Computed values

HSEsol run on Nb3Ni (Pm-3n), Pt_Ni, sublattice concentration 1/8 finished: electronic density of states near the Fermi level (within about 0.4 eV) = 0.805 states/eV per atom